We ran r2SCAN on a neutral Se antisite on the S site (next to 6 Cd) in Cd2SnS2Se (P3m1, No. 156) (24-atom supercell, referenced to the pure elements) and found that its formation enthalpy is 0.14 eV. When a neutral Ge vacancy (site 2 of 3) in MgFe6Ge6 (P6/mmm, No. 191) (39-atom supercell, referenced to the pure elements) is calculated with HSE06 (remark: doubtful: it includes the strain energy of another functional's geometry), the formation enthalpy is 1.34 eV. When a neutral P vacancy (next to 1 Co, 2 Fe and 1 P) in FeCoP4 (P2/m, No. 10) (24-atom supercell, referenced to the pure elements) is calculated with WC (remark: doubtful: it includes the strain energy of another functional's geometry), the formation enthalpy is 3.38 eV. We ran PET-MAD-S 1.6 (machine-learned potential) on a neutral Ga vacancy (site 2 of 3) in ZnGa8Al2 (P4/mmm, No. 123) (33-atom supercell, referenced to the pure elements) and found that its formation enthalpy is 0.05 eV. We ran PBEsol on a neutral Pt vacancy in FePtCu (Imm2) (27-atom cell, from the pure elements) and found that its formation enthalpy is 2.36 eV. We ran r2SCAN on a neutral Rh antisite on the Ni site in Rh3Ni (Pmmm, No. 47) (32-atom simulation cell, Rh-rich chemical potentials) (remark: doubtful: the cells may differ in a second way, such as a distortion that only some of them made, so their differences needn't come from the stated change) and found that its formation enthalpy is 0.14 eV. When a neutral Li vacancy in RbLiWO4 (I-4, No. 82) (28-atom supercell, referenced to the pure elements) is calculated with HSE06 (remark: doubtful: it includes the strain energy of another functional's geometry), the formation enthalpy is 6.57 eV. We ran rVV10 on a neutral Mo vacancy in W2MoS5Te (P3m1, No. 156) (36-atom supercell, referenced to the pure elements) and found that its formation enthalpy is 6.01 eV. We ran HSE06+D3(BJ) on a neutral Nb antisite on the Mo site in NbWMoS6 (P3m1, No. 156) (36-atom supercell, referenced to the pure elements) (remark: doubtful: it includes the strain energy of another functional's geometry) and found that its formation enthalpy is -0.77 eV. When a neutral Ti antisite on the Ge site in TiPdGe (F-43m, No. 216) (24-atom supercell, referenced to the pure elements) is calculated with PBEsol, the formation enthalpy is 3.07 eV. When a neutral In-on-P antisite (next to 1 Al, 1 Ga and 2 In) in InGaAlP3 (Pm) (24-atom cell, from the pure elements) is calculated with r2SCAN+SOC (remark: doubtful), the formation enthalpy is 3.20 eV. When a neutral Ti antisite on the W site (site 2 of 2) in W2TiSi2C5 (R3m, No. 160) (40-atom supercell, referenced to the pure elements) is calculated with MS-PBEl (remark: doubtful: it includes the strain energy of another functional's geometry), the formation enthalpy is -1.86 eV. When a neutral Al-on-Ga antisite (next to 1 As and 3 P) in Ga3Al4P6As (R3m) (42-atom cell, from the pure elements) is calculated with SevenNet-l3i5 (machine-learned potential), the formation enthalpy is -0.43 eV. When a neutral Sb antisite on the Sc site in SrScSb (I4/mmm, No. 139) (30-atom supercell, referenced to the pure elements) is calculated with HSE06 (remark: doubtful: it includes the strain energy of another functional's geometry), the formation enthalpy is -0.67 eV. We ran BEEF-vdW on a neutral Pt vacancy (site 3 of 4) in MoPt9In2 (P4/mmm, No. 123) (24-atom supercell, referenced to the pure elements) (remark: doubtful: it includes the strain energy of another functional's geometry) and found that its formation enthalpy is 0.87 eV. When a neutral Cr vacancy in W2CrSe4Te2 (P3m1, No. 156) (36-atom supercell, referenced to the pure elements) is calculated with PET-OMat-S (machine-learned potential) (remark: doubtful: it includes the strain energy of another functional's geometry), the formation enthalpy is 1.45 eV. We ran r2SCAN+SOC on a neutral P-on-As antisite in Ta5As2P3 (P-6m2) (30-atom cell, from the pure elements) (remark: doubtful: it includes the strain energy of another functional's geometry) and found that its formation enthalpy is -0.68 eV. When a neutral La vacancy (site 5 of 5) in ordered La3In0.75Al0.25 (P4/mmm, No. 123) (32-atom supercell, referenced to the pure elements) is calculated with PBEsol, the formation enthalpy is 1.52 eV. When a neutral Ti antisite on the Nb site in TiNbMoGa (P4mm, No. 99) (32-atom supercell, referenced to the pure elements) is calculated with HSE06 (remark: doubtful: it includes the strain energy of another functional's geometry), the formation enthalpy is -0.21 eV. When a neutral Te vacancy (site 4 of 4) in NbWTe4 (P-3m1, No. 164) (48-atom supercell, referenced to the pure elements) is calculated with r2SCAN+rVV10, the formation enthalpy is 1.93 eV. When a neutral N vacancy (next to 2 Ge and 2 Si) in SnGe2Si3N8 (Imm2, No. 44) (28-atom supercell, referenced to the pure elements) is calculated with r2SCAN+rVV10 (remark: doubtful: it includes the strain energy of another functional's geometry), the formation enthalpy is 4.38 eV. When a neutral Ir vacancy in Hf3Ir2Au3 (P-62m, No. 189) (24-atom supercell, referenced to the pure elements) is calculated with optB86b-vdW (remark: doubtful: it includes the strain energy of another functional's geometry), the formation enthalpy is 2.09 eV. We ran SG4 on a neutral Sc antisite on the Bi site in Sc2Cu2Bi (P4/mbm, No. 127) (30-atom supercell, referenced to the pure elements) (remark: doubtful: it includes the strain energy of another functional's geometry) and found that its formation enthalpy is 1.05 eV. When a neutral Ni antisite on the Ag site in NiAgAl2 (P4/mmm, No. 123) (32-atom supercell, referenced to the pure elements) is calculated with PBEsol (remark: doubtful), the formation enthalpy is -0.57 eV.